{"formula": "rhombohedral InAl3P3Sb", "sg": "R3m, #160", "xc": "optPBE-vdW", "computed minimum direct band gap [eV]": 0.699}
{"formula": "MoVS4", "case": "arsenic at the sulfur position (As(S)) (next to 2 Mo and 1 V) in a sheet, 1 of 24 replaced", "xc": "HSE06", "DOS within ~0.4 eV of E_F [states/eV per atom]": 0.254}
{"formula": "tetragonal InSn2", "sg": "I4/mmm, #139", "xc": "OFR2", "formation energy per atom [eV per atom]": 0.1}
{"formula": "monoclinic Al2O3(010) slab", "sg": "C2/c, #15", "case": "8.6 Å thick film", "measured": "Al2O3 (phase not stated): mean surface energy = 0.905 J/m² (face)", "xc": "LDA", "surface energy [J m⁻²]": 1.9}
{"formula": "monoclinic Bi4SnSiO10", "sg": "Cm, #8", "xc": "optB88-vdW", "effective mass of electrons [mₑ]": 0.65}
{"formula": "monoclinic YScInN3", "sg": "P2/m, #10", "case": "phosphorus at the nitrogen position (PN) (next to 3 In, 1 Sc and 2 Y), 1 of 12 replaced", "xc": "r²SCAN", "average distance from the dopant site to its 6 nearest neighbors [Å]": 2.579, "volumetric strain based on volume per atom [%]": 14.07}
{"formula": "tetragonal Cu2InAlS4(100) slab", "sg": "I-42m, #121", "case": "5.4 Å thick film", "xc": "PBEsol", "computed electronic band gap [eV]": 1.3}
{"formula": "tetragonal LaTiSb2(100) slab", "sg": "P4/nmm, #129", "case": "12.7 Å thick film", "xc": "HSEsol", "DOS within ~0.2 eV of E_F [states/eV per atom]": 0.688}
{"formula": "monoclinic BaCa4Te3Se2", "sg": "Cm, #8", "xc": "PBEsol", "remark": "doubtful", "effective mass of electrons [mₑ]": 0.36}
{"formula": "MoCuAl4", "sg": "P4/mmm", "case": "(101) surface, 6.7 Å film", "xc": "HISS", "remark": "doubtful: it includes the strain energy of another functional's geometry", "surface energy [J m⁻²]": 0.9}
{"formula": "Ba5SrLa2In8", "sg": "I4/mmm", "xc": "r²SCAN", "density [g/cm^3]": 5.676, "average nearest-neighbor distance ⟨d_NN⟩ [Å]": 3.540, "unit-cell parameter a [Å]": 5.886, "cell length c [Å]": 33.29, "avg. distance from Sr to its 8 NNs [Å]": 3.564, "avg. distance from Ba to its 8 NNs [Å]": 3.696}
{"formula": "orthorhombic Ca3SiO", "sg": "Imma, #74", "case": "bismuth at the silicon position (BiSi), 1 of 8 replaced", "xc": "r²SCAN", "remark": "doubtful", "energy of substitution [eV]": -0.8}
{"formula": "hexagonal Hf6ZrTi2(11-20) slab", "sg": "P6/mmm, #191", "case": "9.7 Å thick film", "xc": "r²SCAN", "average nearest-neighbor distance ⟨d_NN⟩ [Å]": 2.857, "film thickness (nucleus to nucleus) [Å]": 7.561, "minimum nearest-neighbour distance [Å]": 2.654}
{"formula": "tetragonal Sr2MgIn2(100) slab", "sg": "P4/mbm, #127", "case": "7.9 Å thick film", "xc": "HISS", "computed electronic band gap [eV]": 0.0}
{"formula": "monoclinic HgSbTeI", "sg": "Cm, #8", "case": "indium at the mercury position (InHg), 1 of 6 replaced", "xc": "LDA", "remark": "doubtful: it includes the strain energy of another functional's geometry", "energy of substitution [eV]": 0.4}
{"formula": "A15 V3Pd", "sg": "Pm-3n", "xc": "PBEsol", "DOS within ~0.4 eV of E_F [states/eV per atom]": 1.351}